Crystal & Space group & System & Functional & Remark & Result \\
\hline
Y$_3$In$_3$Ga$_2$N$_8$ & Pm & neutral In vacancy (site 3 of 3), calculated in a cell of 32 atoms & r2SCAN & - & net magnetic moment of the simulation cell (spin only) 3 μ_B; max. atomic spin moment m$_s$ 0.742 μ_B \\
Mg$_3$BN$_3$ (magnesium boron nitride) & P4/mmm & Si-on-N substitution (6-fold site), 1 of 24 replaced & TASK & - & net magnetic moment of the simulation cell (spin only) 1.032 μ_B; max. atomic spin moment m$_s$ 0.219 μ_B \\
Ti$_3$TaCo$_8$ & P-4m2 & Zr-on-Ti substitution (next to 12 Co, 2 Ta and 2 Ti), 1 of 6 replaced & PBEsol & doubtful & net magnetic moment of the simulation cell (spin only) 1.657 μ_B \\
CdZn4O5 & I-4 & P substituting for O (next to 1 Cd and 3 Zn), 1 in 15 & PBEsol & - & net magnetic moment of the simulation cell (spin only) 1 μ_B; max. atomic spin moment m$_s$ 0.276 μ_B \\